Computed values

Crystal & Space group & Theory & Result \\
\hline
Ti3Fe2In & P4/mmm, #123 & r2SCAN & electron occupation of the 3d subshell per titanium atom 2.9; Ti 3d-band center vs. E_F (occupied states) -1.93 eV; electron occupation of the 3d subshell per iron atom 6.8; Fe 3d-band center vs. E_F (occupied states) -2.17 eV; electron occupation of the 5s subshell per indium atom 1.1; In 5s-band center vs. E_F (occupied states) -6.43 eV \\
K5WO6 & C2/m, #12 & r2SCAN & W-site V_zz -1.27 ×10²¹ V/m²; tungsten electric field gradient (EFG) asymmetry parameter 0.35 \\